DFT results

compound; system; theory; remark; result
N_O defect in a-In-Zn-O (In/Zn = 1/3); former O site (originally 3 × Zn at 1.98/2.03/2.04 Å, 1 × In at 2.06 Å), EF at CB edge, vs. 1/2 N2 and 1/2 O2; HSE06 (relaxed in HSE06); "a learned potential made the glass; not checked against measurements, and a related check on crystals missed; one site in one model"; "formation energy (charge +1) 5.28 eV; formation energy (charge 0) 4.78 eV; formation energy (charge -1) 4.18 eV"
CH3O adsorbed on Rh(111) already carrying 3.0 CH2CHCH2 adsorbates per square nanometre; lateral cell area: 1.01 nm²; rev-vdW-DF2; this method missed its lab check on clean surfaces; "formation energy (against CH4(g), H2O(g) and H2(g)) 1.02 eV; change in adsorption energy from the clean surface (positive if weaker) 0.18 eV"
fluorine substituting for oxygen in amorphous InGaZnO4 generated with a cooling rate of 3 K/ps; on the oxygen site formerly bound to zinc at 2.02 and 2.10 Å and to indium at 2.07 and 2.12 Å, Fermi energy at the conduction band edge, with respect to ½F2 and ½O2; DD-PBE0; "a learned potential made the glass; not checked against measurements; one site in one model; the ion has left its site, so it's more like an interstitial near a neutral vacancy"; formation energy (charge -1) 0.10 eV
F on O's site in amorphous In-Zn oxide (In:Zn = 1:2); at an O site originally bonded to In at 2.11 Å, In at 2.13 Å, In at 2.26 Å, In at 2.32 Å, Fermi level at the conduction band minimum, against ½F2 and ½O2; DFT (r2SCAN); "a learned potential made the glass; not checked against measurements; one site in one model; the ion has left its site, so it's more like an interstitial near a neutral vacancy; includes a lasting rearrangement of the glass"; formation energy (charge -1) 0.68 eV
SiBr adsorbed on Si-terminated C49-TiSi2(021) (axes a < c < b); -; optB88-vdW//rev-vdW-DF2; the same calculation in rev-vdW-DF2 missed its lab check; formation energy (against SiH4(g), HBr(g) and H2(g)) -1.48 eV
N on O's site in amorphous In-Ga-Zn oxide (In:Ga:Zn = 1:4:1); at an O site originally bonded to Ga at 1.91 Å, Zn at 1.92 Å, In at 2.44 Å, Fermi level at the conduction band minimum, against ½N2 and ½O2; DD-PBE0; "a learned potential made the glass; not checked against measurements, and a related check on crystals missed; a single hole may be bound too weakly; one site in one model"; formation energy (charge 0) 4.37 eV
CCCCC adsorbed on Ni/Si-terminated NiSi(111); -; optB88-vdW//rev-vdW-DF2; "the same calculation in rev-vdW-DF2 missed its lab check; the surface itself rearranges"; formation energy (against CH4(g) and H2(g)) 9.34 eV
IrH(PF3) adsorbed on IrAl(110) exposing both Al and Ir atoms; -; rev-vdW-DF2; this method missed its lab check; formation energy (against Ir(s), HF(g), PH3(g) and H2(g)) -2.54 eV
Ru(Me-amd)(CO) adsorbed on Ru(0001); Me-amd: N,N'-dimethylacetamidinate; r2SCAN+rVV10//rev-vdW-DF2; the same calculation in rev-vdW-DF2 missed its lab check; formation energy (against Ru(s), CH4(g), NH3(g), H2O(g) and H2(g)) 5.08 eV
SiH2SiH2 adsorbate on NbSi2(10-12), Si-terminated; -; r2SCAN+rVV10//rev-vdW-DF2; "the same calculation in rev-vdW-DF2 missed its lab check; an adsorbate has partly split"; formation energy (against SiH4(g) and H2(g)) -1.63 eV
a vacancy of Ta in amorphous TaC; mean over sites; RPBE on r2SCAN geometries; "not checked against measurements; a learned potential made the glass; sites were chosen for an easy hop of the host's atom"; formation energy (against bulk Ta) 2.95 eV
Ti(N(CH3)2)(NH2)Cp adsorbed on N/Ti-terminated TiN(100); -; optB88-vdW//rev-vdW-DF2; the same calculation in rev-vdW-DF2 missed its lab check; formation energy (against Ti(s), CH4(g), NH3(g) and H2(g)) 3.07 eV